DFT results

Formula, Symmetry, System, Functional, Remark, Result
ordered Mg0.5Cd0.5Se, "R-3m, rhombohedral", -, MACE-MPA-0 (machine-learned potential), -, volume 22.3 Å³/atom
Ga3Al3SbP2As3, "Cm, monoclinic", -, GFN1-xTB (tight binding), -, shear modulus (Hill average) 28.48 GPa; Young's modulus (Hill average) 73.83 GPa; highest zone-centre vibration of the computed cell 374.8 cm⁻¹; Poisson's ratio (Hill average) 0.296; Vickers hardness (empirical estimate) 4.300 GPa; longitudinal speed of sound in a polycrystal 4.838 km/s
Ti4InSbN2, P-6m2, "neutral In vacancy, 32-atom cell, from the pure elements", PBEsol, -, formation energy 2.16 eV
TiV2Ir intermetallic, "Ama2, orthorhombic", "(110) surface plane, 3.9 Å film", vdW-DF-C09, doubtful: it includes the strain energy of another functional's geometry, surface energy 3.10 J/m2
silver(III) oxide(110) slab, "Fdd2, orthorhombic", 16.2 Å film, TM, -, ionization energy 6.17 eV
Ta3V2CN4, "P-6m2, hexagonal", -, r²SCAN, -, density of states within about 0.4 eV of the Fermi level 0.392 states/eV per atom
CaAu2In2 intermetallic, "I4/mmm, tetragonal", "(100) surface plane, 8.6 Å film", PBEsol, -, surface energy 0.78 J/m2
Fe4CoAl2 intermetallic, "R-3m, rhombohedral", -, EAM (force field), -, bulk modulus 137 GPa
FeSbTe, P21/c, "(001) surface, 17.6 Å film", PBEsol, -, surface energy 0.93 J/m2
MgZn6Se5Te2, "R3m, rhombohedral", "neutral Se-site vacancy (site 4 of 5), 42-atom cell, from the pure elements", PET-OMat-S+D3(BJ) (machine-learned potential), -, formation energy 3.50 eV
RbLiSnBrCl5, "P1, triclinic", -, PBEsol, -, formation energy -1.42 eV/atom
Ga4Al3Sb7 (gallium aluminum antimonide), "R3, rhombohedral", "neutral Al-on-Sb antisite (next to 1 Al and 3 Ga), 28-atom cell, from the pure elements", SevenNet-l3i5 (machine-learned potential), -, formation energy 0.92 eV